compound	symmetry	measured	theory	result
ordered Ga0.25In0.75As	P-3m1	-	HSE06	volume 22.1 Å³ per atom
Bi2Se3	P21/m	Bi2Se3 (tetradymite, R-3m): density = 7.51 g/cm³	PBEsol	density 7.121 g/cm³; mean distance to the nearest neighbour 2.865 Å; lattice constant a 7.219 Å; lattice constant b 4.111 Å; lattice constant c 10.43 Å; β of the conventional cell 99.45 °
Ca3BAsO3	P63/mmc	-	r²SCAN+D4	calculated band gap 2.85 eV
Ba2SrS3	Immm	-	HSE06	volume 31.1 Å³ per atom